- CuCoAc2O6 (C2/m, #12), V_Cu^{0} center, 40-atom cell, from the pure elements: BEEF-vdW (remark: doubtful: it includes the strain energy of another functional's geometry) formation energy E_f 0.95 eV
- SnCaAs2O8 (C2/m, #12), V_Ca^{0} center, 48-atom cell, from the pure elements: MACE-MPA-0+D3(BJ) (machine-learned potential) formation energy E_f 9.88 eV
- Ga3B3NAs5 (P2, #3), V_As^{0} center (site 1 of 3), 24-atom cell, from the pure elements: r²SCAN+rVV10 formation energy E_f 0.90 eV
- SrPd2ZnGa (I-4m2), neutral Ga interstitial, 25-atom cell, from the pure elements: LDA (remark: doubtful: it includes the strain energy of another functional's geometry) formation energy E_f 0.14 eV
- Fe3C (P6_322, #182), B_i^{0} center, 24-atom cell, from the pure elements: HSE06 (remark: doubtful: it includes the strain energy of another functional's geometry) formation energy E_f 1.87 eV
- NbAlCN (P3m1, #156), Nb_i^{0} center, 36-atom cell, from the pure elements: HSE06 (remark: doubtful: it includes the strain energy of another functional's geometry) formation energy E_f 1.81 eV
- MnSe2O5 (C2/c, #15), V_Mn^{0} center, 32-atom cell, from the pure elements: optPBE-vdW (remark: doubtful: it includes the strain energy of another functional's geometry) formation energy E_f 2.56 eV
- ordered In0.25Ga0.5Al0.25As (C2/m, #12), Al_Ga^{0} center, 32-atom cell, from the pure elements: HSE06 (remark: doubtful: it includes the strain energy of another functional's geometry) formation energy E_f -0.57 eV
- Hf4Sb2AsP (P-3m1), neutral As-on-P antisite, 32-atom cell, from the pure elements: PBEsol formation energy E_f 0.79 eV
- ordered Hg0.6Zn0.4Se (Cm, #8), V_Hg^{0} center (site 1 of 3), 30-atom cell, from the pure elements: rev-vdW-DF2 (remark: doubtful: it includes the strain energy of another functional's geometry) formation energy E_f 1.15 eV
- NbHf5TiC7 (Cm, #8), Nb_Hf^{0} center (site 5 of 5), 42-atom cell, from the pure elements: PBEsol formation energy E_f 0.44 eV
- Ga4NP2Sb (P3m1, #156), Sb_N^{0} center, 32-atom cell, from the pure elements: PBEsol (remark: doubtful) formation energy E_f -0.86 eV
- AgNi3Ca2Sb4 (P-4m2, #115), V_Sb^{0} center (site 2 of 3), 30-atom cell, from the pure elements: r2SCAN formation energy E_f 1.21 eV
- AuBa2 (I4/mcm, #140), V_Ba^{0} center, 24-atom cell, Ba-rich: HSE06 (remark: doubtful: it includes the strain energy of another functional's geometry) formation energy E_f 0.77 eV
- AuAg2Sn (P4/mmm), neutral Ag-on-Au antisite, 32-atom cell, from the pure elements: HSE06 (remark: doubtful: it includes the strain energy of another functional's geometry) formation energy E_f 0.16 eV
- FrIBrCl (R3m, #160), Cl_i^{0} center, 32-atom cell, from the pure elements: r²SCAN+D4 formation energy E_f 0.85 eV